Calculated properties

According to PBEsol, SrSnTi2Se6 [P4/mmm] (under 1.5 GPa pressure) has a calculated bandgap energy of 0.0 eV. According to PBE, AlBN2 [Cm] ((001) plane strained biaxially by +0.5%) has a lattice constant a of 11.46 Å, a length of lattice vector b of 2.689 Å, a unit-cell parameter c of 4.898 Å, a crystallographic density Dx of 3.063 g cm⁻³, a mean distance to the closest neighbouring atom of 1.594 Å and a distance from aluminum to the closest atom in its first coordination shell of 1.869 Å. According to PBEsol, Ca3AsPO8 [R3m] (on the lattice of Ca3SbPO8) has a mean distance to the closest neighbouring atom of 1.790 Å and an average distance from the As site to its 4 nearest neighbors of 1.714 Å. According to MACE-MPA-0 (machine-learned potential), Cu6PtGa [P4/mmm] ((110) plane strained biaxially by -3%, remaining dimensions unchanged) has an E(ε) − E(0) of 25.09 meV/atom and an average in-plane stress (tensile positive) of -11.52 GPa. According to r2SCAN, Hf2Zr3N5 [R-3m] (-0.5% uniaxial deformation along [010]) has a mean atomic volume of 12 Å^3/atom. According to MACE-MPA-0 (machine-learned potential), Ni2Co3Al3 [P4mm] has a lowest optical phonon frequency at Γ (imaginary shown as negative) of 108.8 cm⁻¹. At the PET-OMAD-S (machine-learned potential) level, anti-Ruddlesden-Popper Sr4P2O ((001) plane strained biaxially by +1.5%) shows a mean atomic volume of 26 Å^3/atom. At the LDA level, Mn2PtPd [P4/mmm] (remark: not the ground state) shows a total magnetic moment per atom of 2.2 Bohr magnetons per atom. According to PBE+U, Na3Gd3WSi4 [P3m1] has a maximum local spin moment of 6.980 μ_B. According to PBEsol, WMoO6 [P4mm] ((001) plane strained biaxially by -1%) has a lattice constant a of 5.231 Å, a unit-cell parameter c of 4.031 Å, a crystallographic density Dx of 5.657 g cm⁻³, a mean distance to the closest neighbouring atom of 1.796 Å, a distance from molybdenum to the furthest atom in its first coordination sphere of 1.875 Å and an out-of-plane strain ε⊥ for the (001) orientation of 1.115 %. According to PBEsol, NbWO5 [Amm2] (constrained to the IrWO5 lattice) has a mean distance to the closest neighbouring atom of 1.899 Å and an average distance from the Nb site to its 6 nearest neighbors of 1.983 Å. At the PET-OMAD-S (machine-learned potential) level, Ti2MoIr [Fm-3m] (constrained to the Ti2MoAl lattice) shows a lowest optical phonon frequency at Γ (imaginary shown as negative) of 166.3 cm⁻¹. According to PBEsol0, ScGaIn2N4 [P-42m] has a calculated smallest direct gap of 3.071 eV. According to MACE-MPA-0 (machine-learned potential), Ga3P2As [I-4m2] has a shear modulus (VRH average) of 41.86 GPa, an E_Hill of 106.5 GPa, a single-crystal elastic constant C11 of 139.6 GPa, a single-crystal elastic constant C12 of 36.89 GPa, a single-crystal elastic constant C13 of 57.64 GPa and a single-crystal elastic constant C33 of 116.7 GPa. At the PBE level, SiSn [Imm2] shows a crystallographic density Dx of 4.388 g cm⁻³, a mean distance to the closest neighbouring atom of 2.568 Å, a lattice constant a of 4.247 Å, a length of lattice vector b of 4.297 Å, a unit-cell parameter c of 18.27 Å and an average distance from the Sn site to its 4 nearest neighbors of 2.682 Å. According to PBE, MnZn5O6 [P3m1] (+3% uniaxial deformation along [11-20]) has a calculated bandgap energy of 0.0 eV.